DFT results

| formula | space group | system | method | remark | result | experiment |
|---|---|---|---|---|---|---|
| orthorhombic CrMoO7Y2 | Imma, orthorhombic | - | PBE+U | - | energy of formation -3.06 eV/atom | - |
| BaPbNb2O6 | Fm-3m | - | DFT-PBEsol | - | energy of formation -2.52 eV/atom | - |
| tetragonal BaCaF4 | P4/mmm, tetragonal | (001) plane strained biaxially by +3%, remaining dimensions unchanged | HSE06@PBE | - | calculated band gap 8.22 eV | - |
| hexagonal AsBaLi | P-6m2, hexagonal | +1.2% (0001) biaxial strain | DFT-PBE | - | volume 28.2 Å³/atom | - |
| delta-NTa | - | - | DFT-r2SCAN | doubtful | density of states within about 0.2 eV of the Fermi level 0.365 states/eV per atom | - |
| monoclinic Cd4HgMg3Se8 | Pm, monoclinic | -1% (010) biaxial strain | DFT (LDA) | - | volume 26.2 Å³/atom | - |
| B5P2As2Sb | I-4m2 | - | DFT-PBE | - | energy of formation -0.02 eV/atom | - |
| trigonal HgTe | P3221, trigonal | - | r2SCAN+D4 | - | calculated smallest direct gap 0.920 eV | HgTe (F-43m): band gap 0.0 eV (300 K) |
| hexagonal AlC2InZr4 | P-6m2, hexagonal | - | SevenNet-0 (machine-learned potential) | - | energy of formation -0.71 eV/atom | - |
| cubic Fe2Ni | Fm-3m, cubic | - | DFT-PBEsol | - | density of states within about 0.2 eV of the Fermi level 1.150 states/eV per atom; mean Fermi velocity 2.468 10⁵ m/s; spin polarisation near the Fermi level -70.98 %; elastic constant C11 184.0 GPa; elastic constant C12 143.3 GPa; elastic constant C44 -11.04 GPa | - |
| orthorhombic MoSe8W3 | Pmm2, orthorhombic | +1.5% (010) biaxial strain | PBE+D3(BJ) | - | lattice constant a 3.326 Å; lattice constant b 12.68 Å; lattice constant c 5.762 Å; density 8.738 g/cm³; mean distance to the nearest neighbour 2.540 Å; shortest distance from Se to its first shell of neighbours 2.536 Å | - |
| orthorhombic Al2TaTi | Pmmm, orthorhombic | - | SevenNet-l3i5 (machine-learned potential) | - | shear modulus (Hill average) 30.91 GPa; Young's modulus (Hill average) 86.18 GPa; Poisson's ratio (Hill average) 0.394; longitudinal speed of sound in a polycrystal 4.985 km/s; transverse speed of sound in a polycrystal 2.086 km/s; elastic Debye temperature 275.8 K | - |
| rhombohedral C5Hf8 | R-3m, rhombohedral | same cell size and shape as Ti8C5 | DFT-PBEsol | - | density of states within about 0.4 eV of the Fermi level 0.359 states/eV per atom | - |
| tetragonal Br6Cs2PbSn | P4/mmm, tetragonal | - | DFT-PBE | - | calculated band gap 1.10 eV | - |
| h-BN | P63/mmc, hexagonal | initially P63/mmc | DFT (LDA) | doubtful: it includes the strain energy of another functional's geometry | energy of formation -1.71 eV/atom | formation enthalpy -253.9 kJ/mol, or -1.316 eV/atom (hexagonal, 298 K) |
| rhombohedral Ge2NbTi | R-3m, rhombohedral | - | DFT-PBEsol | - | density 6.920 g/cm³; mean distance to the nearest neighbour 2.568 Å; lattice constant a 3.625 Å; lattice constant c 18.10 Å; mean distance from the Ge site to its 6 nearest neighbours 2.580 Å | - |